Simulation summary

compound	space group	theory	volume [Å³/atom]
orthorhombic IrThLu	No. 62	r²SCAN	24.6